According to PET-OMAD-S (machine-learned potential), BiYK2S4 (P2/m) (+2.25% uniaxial strain along [100], other dimensions held) (remark: without LO-TO splitting) has a highest-frequency Γ mode without LO–TO splitting of 255 cm-1. According to SevenNet-0 (machine-learned potential), Cu6Zn2N (P4/mmm) (remark: without LO-TO splitting) has a highest-frequency Γ mode without LO–TO splitting of 531 cm-1. According to DFT (PBEsol), ordered Rb0.5Li0.5O3 (C2/m) (remark: without LO-TO splitting) has a highest-frequency Γ mode without LO–TO splitting of 1326 cm-1. According to DFT (PBEsol), GaLaY2N (P4/mmm) (remark: without LO-TO splitting) has a highest-frequency Γ mode without LO–TO splitting of 405 cm-1.